DFT results

γ-Ba<sub>4</sub>Ta<sub>2</sub>O<sub>9</sub> (P6<sub>3</sub>/m, no. 176), cadmium-for-tantalum substitution (CdTa), 1 out of 4
functional: GGA-PBEsol
substitution energy: 12.26 eV

Fe<sub>3</sub>Al<sub>4</sub> (I4/mmm, no. 139), osmium-for-iron substitution (OsFe) (9-fold site), 1 out of 15
functional: MACE-MPA-0 (machine-learned potential)
substitution energy: 0.04 eV

RuRhAl<sub>2</sub> (Fm-3m, no. 225), nickel-for-rhodium substitution (NiRh), 1 out of 8
functional: r²SCAN
remark: doubtful
substitution energy: 0.78 eV

KTl<sub>4</sub>Br<sub>5</sub> (Immm, no. 71), selenium-for-bromine substitution (SeBr) (site 1 of 3), 1 out of 15
functional: HSE
remark: doubtful: it includes the strain energy of another functional's geometry
substitution energy: 2.63 eV

Rb<sub>2</sub>MgZn<sub>2</sub>Se<sub>4</sub> (C2/m, no. 12), calcium-for-magnesium substitution (CaMg), 1 out of 4
functional: GGA-PBEsol
substitution energy: -1.51 eV

anti-ThCr2Si2-type La<sub>2</sub>BiO<sub>2</sub>, molybdenum-for-bismuth substitution (MoBi), 1 out of 5
functional: r²SCAN
substitution energy: 4.38 eV

LiH2OCl (Pmma), Br substituting for Cl, 1 in 8
functional: r²SCAN
substitution energy: 0.45 eV

Cd<sub>2</sub>HgSeTe<sub>2</sub> (P3m1, no. 156), chlorine-for-selenium substitution (ClSe) (site 1 of 2), 1 out of 6
functional: r²SCAN
substitution energy: 0.32 eV

TaNbAsP (Pc, no. 7), zirconium-for-tantalum substitution (ZrTa) (site 1 of 2), 1 out of 8
functional: SG4
remark: doubtful: it includes the strain energy of another functional's geometry
substitution energy: -0.64 eV

Zr2Pd9Zn (P4/mmm), Ti substituting for Zr, 1 in 4
functional: mBEEF
remark: doubtful: it includes the strain energy of another functional's geometry
substitution energy: 0.79 eV

monoclinic ZrO<sub>2</sub> (P2<sub>1</sub>/c, no. 14), cerium-for-zirconium substitution (CeZr), 1 out of 8
functional: r2SCAN+rVV10
remark: doubtful: it includes the strain energy of another functional's geometry
substitution energy: 0.90 eV

BaPtAs<sub>2</sub>O<sub>8</sub> (C2/m, no. 12), tin-for-arsenic substitution (SnAs), 1 out of 6
functional: HSE
remark: doubtful: two programs disagree under PBEsol
substitution energy: 2.44 eV

hexagonal LiO, sodium-for-lithium substitution (NaLi) (site 1 of 2), 1 out of 36
functional: GGA-PBEsol
substitution energy: 0.96 eV

Mg<sub>2</sub>C (Fm-3m, no. 225), tin-for-magnesium substitution (SnMg), 1 out of 32
functional: r2SCAN+rVV10
substitution energy: 3.46 eV

La<sub>2</sub>InBi<sub>5</sub> (Cmmm, no. 65), mercury-for-indium substitution (HgIn), 1 out of 4
functional: r2SCAN+SOC
remark: doubtful: it includes the strain energy of another functional's geometry
substitution energy: -0.06 eV

CoAl4 (I4/mmm), Si substituting for Al (12-fold site), 1 in 36
functional: DFT-LDA
remark: doubtful: it includes the strain energy of another functional's geometry
substitution energy: 0.38 eV

NbRh (Pmma, no. 51), chromium-for-niobium substitution (CrNb) (site 1 of 2), 1 out of 12
functional: MACE-MPA-0 (machine-learned potential)
substitution energy: 0.74 eV

ScNi<sub>2</sub>Ge<sub>3</sub> (Fmmm, no. 69), cobalt-for-nickel substitution (CoNi) (5-fold site), 1 out of 8
functional: BEEF-vdW
remark: doubtful: it includes the strain energy of another functional's geometry
substitution energy: 0.22 eV

NiAl<sub>2</sub>O<sub>4</sub> (I4<sub>1</sub>/amd, no. 141), palladium-for-aluminum substitution (PdAl), 1 out of 8
functional: GGA-PBEsol
substitution energy: 6.65 eV

wurtzite-derived Zn<sub>2</sub>PN<sub>3</sub>, lead-for-zinc substitution (PbZn), 1 out of 12
functional: HSE
substitution energy: 4.07 eV

In<sub>2</sub>BiSbTe<sub>4</sub> (P2/m, no. 10), selenium-for-tellurium substitution (SeTe) (next to 2 Bi, 3 In and 1 Sb), 1 out of 16
functional: rev-vdW-DF2
remark: doubtful: it includes the strain energy of another functional's geometry
substitution energy: -0.20 eV

LiScC<sub>2</sub>O<sub>6</sub> (R-3, no. 148), boron-for-carbon substitution (BC), 1 out of 8
functional: MACE-MPA-0 (machine-learned potential)
substitution energy: -1.82 eV

Zn<sub>8</sub>S<sub>5</sub>Se<sub>3</sub> (Pmm2, no. 25), arsenic-for-selenium substitution (AsSe) (site 2 of 2), 1 out of 6
functional: N12
remark: doubtful: it includes the strain energy of another functional's geometry
substitution energy: 2.05 eV

HfSb<sub>2</sub> (I4/mcm, no. 140), tantalum-for-hafnium substitution (TaHf), 1 out of 8
functional: GGA-PBEsol
substitution energy: 1.10 eV

V<sub>3</sub>GaC<sub>2</sub> (P6<sub>3</sub>/mmc, no. 194), germanium-for-gallium substitution (Ge<sub>Ga</sub>), 1 out of 8
functional: DFT-LDA
remark: doubtful: it includes the strain energy of another functional's geometry
substitution energy: 0.20 eV

NbMo3S3Se5 (Cm), Te substituting for Se (site 3 of 5), 1 in 10
functional: r2SCAN+D3(BJ)
substitution energy: 0.74 eV

layered LiNbO<sub>2</sub>, arsenic-for-oxygen substitution (AsO), 1 out of 16
functional: r²SCAN
remark: doubtful
substitution energy: 7.24 eV

WMo<sub>4</sub>N<sub>5</sub> (P-6m2, no. 187), oxygen-for-nitrogen substitution (ON) (site 3 of 3), 1 out of 20
functional: HSE
remark: doubtful
substitution energy: -0.56 eV

L12 Ni3Ge (Pm-3m), Be substituting for Ni, 1 in 24
functional: MACE-MPA-0 (machine-learned potential)
substitution energy: -0.01 eV

Sc<sub>2</sub>Co<sub>3</sub>Si (P6<sub>3</sub>/mmc, no. 194), germanium-for-silicon substitution (GeSi), 1 out of 6
functional: GGA-PBEsol
substitution energy: 0.58 eV

TaSi<sub>3</sub>C<sub>4</sub> (P3m1, no. 156), molybdenum-for-silicon substitution (MoSi) (site 2 of 3), 1 out of 12
functional: GGA-PBEsol
substitution energy: 2.27 eV

Ca<sub>4</sub>Cu (Cc, no. 9), silver-for-copper substitution (AgCu), 1 out of 6
functional: HSE
substitution energy: -0.52 eV